Computed values

[B2GP-PLYP-D3(BJ)//ωB97X-D3(BJ)] gaseous FeCpEt(CO)⁻, doublet, rearranged, anion of: carbonyl(cyclopentadienyl)(ethyl)iron (remark: spin-contaminated): ΔE_elec (quartet − doublet) = 0.08 eV
[PBE0-D3(BJ)//ωB97X-D3(BJ)] gaseous TiF(OH)⁻, doublet, anion of: fluoro(hydroxo)titanium: ΔE_elec (quartet − doublet) = 0.16 eV